A (001) slab of Co<sub>2</sub>GeSn (#14) (film 10.7 angstroms in thickness) was studied in HISS (remark: doubtful: it includes the strain energy of another functional's geometry), where its surface energy equals -0.22 J/m^2.

Within DFT-PBEsol, a (10-10) slab of Al<sub>3</sub>Hf<sub>3</sub>PdRh<sub>2</sub> (#189) (film 18.5 angstroms in thickness) is found to have a surface energy of 2.31 J/m^2.